DFT (r2SCAN) gives Ti5Ni6Al [Immm] a d ln μ/d ln V of the magnetic moment μ of 3.33 and a K of 168 GPa.
DFT (r2SCAN) predicts that VSb2 (vanadium diantimonide) [C2/m] has a d ln μ/d ln V of the magnetic moment μ of 12.2 and a K of 79.3 GPa.
DFT (r2SCAN) predicts that Ti5Bi2 [C2/m] has a d ln μ/d ln V of the magnetic moment μ of 4.94 and a K of 106 GPa.
DFT (r2SCAN) predicts that HfTiMnFe [P4mm] has a d ln μ/d ln V of the magnetic moment μ of 1.74 and a K of 92.5 GPa.
DFT (r2SCAN) predicts that Y2Fe2C3 [C2/m] has a d ln μ/d ln V of the magnetic moment μ of 2.93 and a K of 129 GPa.
DFT (r2SCAN) predicts that La2CoNiC [P4/mmm] has a d ln μ/d ln V of the magnetic moment μ of 3.00 and a K of 88.4 GPa.
DFT (r2SCAN) gives Mn2CoGe [P4/mmm] a d ln μ/d ln V of the magnetic moment μ of 0.42 and a K of 131 GPa.
DFT (r2SCAN) predicts that Ti2CrAu [P4/mmm] has a d ln μ/d ln V of the magnetic moment μ of 6.50 and a K of 138 GPa.
DFT (r2SCAN) predicts that La2RuSi2 [C2/m] has a d ln μ/d ln V of the magnetic moment μ of 2.83 and a K of 63.8 GPa.
DFT (r2SCAN) predicts that La2MnIr3 [R-3m] has a d ln μ/d ln V of the magnetic moment μ of 0.75 and a K of 143 GPa.
DFT (r2SCAN) gives FeCoAl2 [I4/mmm] a d ln μ/d ln V of the magnetic moment μ of 2.01 and a K of 156 GPa.
DFT (r2SCAN) gives HfFe4Zn [F-43m] a d ln μ/d ln V of the magnetic moment μ of 1.29 and a K of 122 GPa.